DFT results

When MgZn2GaN3 (R3m) is calculated with r2SCAN meta-GGA, the calculated E_gap is 0.4 eV.